Simulation summary

MnCr2GeS6 in R3 by SCAN+rVV10 → maximum local spin moment 4.337 μB
CaClFeO₂ (100) in C2/m, #12, t_film = 9.4 Å by HSE06 hybrid DFT (remark: not the ground state) → maximum local spin moment 4.048 μB
CrAlSe3 in Cmc21 by mBEEF → maximum local spin moment 3.193 μB
F₆FeLiRa (112̄0) in P312, #149, t_film = 10.6 Å by HSE06 hybrid DFT → maximum local spin moment 4.259 μB
V2MnBr6 in C2/m, sheet, 2 layers by rVV10 (remark: not the ground state) → maximum local spin moment 4.538 μB
Bi₂O₉Si₃ in P6₃/m, #176, W replacing Si, substituted fraction x = 1/6 by HSE06 hybrid DFT (remark: doubtful: two programs disagree under PBEsol) → maximum local spin moment 0.956 μB
copper(II) metasilicate (CuSiO₃) in Pmma, #51 by optB88-vdW+U (remark: not the ground state) → maximum local spin moment 0.728 μB
Mn2CoAl in F-43m by mBEEF (remark: doubtful: the run may have ended in a false, metastable or unconverged electronic or spin state) → maximum local spin moment 3.625 μB
VGeO4 in I41md by DFT-LDA → maximum local spin moment 0.770 μB
FePdNi in I4mm, (100) surface, 3.9 Å film by HSE06 hybrid DFT (remark: doubtful: the result may have an error that comes from the set-up or the analysis) → maximum local spin moment 3.568 μB
CsGdTe₃Zn in Cmcm, #63 by DFT (PBEsol) → maximum local spin moment 6.934 μB
zircon-type ZrSiO₄, W replacing Zr, substituted fraction x = 1/8 by r2SCAN meta-GGA (remark: doubtful) → maximum local spin moment 1.201 μB
AsNiO₄ (110) in I4₁md, #109, t_film = 13.2 Å by r2SCAN meta-GGA → maximum local spin moment 1.004 μB
CoSiV (112̄0) in R3̄m, #166, t_film = 7.5 Å by r2SCAN meta-GGA (remark: doubtful) → maximum local spin moment 2.089 μB
infinite-layer CuO₂Sr, Ni replacing Cu, substituted fraction x = 1/8 by r²SCAN+rVV10 → maximum local spin moment 0.491 μB
LiO₆Si₂Ti clinopyroxene (110) in C2/c, #15, t_film = 12.6 Å by HSEsol → maximum local spin moment 0.744 μB